Compound, Symmetry, Method, Formation energy referenced to the P312 phases of KNaTeBr6 and KNaTeCl6 [meV/atom]
KNaTeBr2Cl4, C2, rMS-RPBEl, 0.657